At the r²SCAN+rVV10 level, an inhibitor layer of benzotriazole (bound by benzotriazole + NH2* → C6H4N3* + NH3) on amorphous Si3N4 with 4.3 NH2 and 4.3 NH per nm² (1.16 nm² cell, 0.9 molecules per nm²) (remark: one patch of a glass that a learned potential made; the slab has a lower form) shows a mean length of the N-Si bonds to the surface of 1.83 Å, a mean Bader charge of a molecule's largest adsorbed fragment of -0.87 e and a change in the cell's dipole moment from the uninhibited surface (positive if its positive end points outward) of -0.07 e Å.